DFT results

crystal, system, method, remark, H − H(separated reactants) at 298 K [kJ/mol]
the reactant complex of the gas-phase oxidative addition Ru(cod)(CO)2 + CH3CH2I → Ru(C2H5)(cod)I(CO)2, "singlet; cod: 1,5-cyclooctadiene", ωB97M-V//ωB97X-D3(BJ), not checked against measurements, -70.6